LiHTaNbO6 (R3, no. 146)
functional: revTPSS
remark: doubtful: it includes the strain energy of another functional's geometry
heat of formation: -2.08 eV/atom